When the reaction Hf-O + HBr → Hf-Br + H-O of one molecule with one Hf-O bond in amorphous Hf2Si2O5N2 (at one 2.24 Å bond picked for a low product, with the attacked Hf bonded to 6 O, and the leaving O to 1 Si and 2 Hf at angles of 98° and 142° to the bond, before the molecule comes) is calculated with r2SCAN+rVV10 (remark: a learned potential made the glass), the QTAIM charge of the attacked Hf center is 2.64 e and the q_Bader(leaving O) is -1.51 e.